formula; symmetry; case; method; remark; result; measured
Ti3CrN4; Pmmm; neutral Cr-on-Ti antisite (site 1 of 2), 32-atom cell; PBEsol+DMFT; -; "maximum long-time d-shell magnetic moment in the paramagnetic phase 2.192 μ_B; instantaneous d-shell moment (maximum over sites) 2.634 μ_B"; -
BaBi2O6; P-31m, #162; phosphorus replacing oxygen, 1 of 18 replaced; HSE06; -; "computed largest eigenvalue gap in the neighborhood of the Fermi level 0.990 eV; computed electronic gap between occupied and empty levels 0.000 eV"; undoped BaBi2O6 (P-31m): optical gap 2.6 eV (diffuse reflectance)
Pd5Al3; P63/mcm; neutral Xe interstitial, 32-atom cell; r²SCAN; -; average DOS within approximately ±0.4 eV of the Fermi level 0.279 states/eV per atom; -
ordered GeS0.5Se1.5; Cm, #8; -; HSE06+D3(BJ); -; "computed largest eigenvalue gap in the neighborhood of the Fermi level 1.925 eV; computed electronic gap between occupied and empty levels 1.925 eV"; -
Al4Co2PtRu; C2/m, #12; zinc replacing cobalt, 1 of 8 replaced; r²SCAN; doubtful; ΔE_sub 0.80 eV; -
BiLa3NP; P21/m, #11; -; r²SCAN; -; "unit-cell parameter a 9.104 Å; cell length b 4.379 Å; c lattice constant 9.714 Å"; -
PbMn2Cl6; P-31m; (11-20) surface, 6.4 Å film; HISS; -; computed bandgap 4.96 eV; -
Ag4Mg5Pd(101) surface; P4/mmm, #123; 12.7 Å thick film; HSE06; doubtful: it includes the strain energy of another functional's geometry; surface energy per unit area 1.09 J m-2; -
AlTe2Zr6; P31m, #157; phosphorus replacing tellurium, 1 of 6 replaced; HSE06; -; average DOS within approximately ±0.4 eV of the Fermi level 0.509 states/eV per atom; -
CdHg2S4Zn; I-42m, #121; -; SevenNet-0 (machine-learned potential); -; "C44 24.29 GPa; isotropic Poisson ratio (VRH) 0.361; polycrystalline P-wave velocity 3.586 km s⁻¹; isotropic aggregate V_S 1.673 km s⁻¹; Debye temperature from elastic constants 191.7 K"; -
nickel stannate (NiSnO3); R-3, #148; (0001) face, 9.2 Å thick film; PBEsol+DMFT; -; "maximum long-time d-shell magnetic moment in the paramagnetic phase 1.874 μ_B; instantaneous d-shell moment (maximum over sites) 1.910 μ_B"; -
FeGaPt3(100) surface; C2/c, #15; 8.7 Å thick film; PBEsol; -; surface energy per unit area 1.70 J m-2; -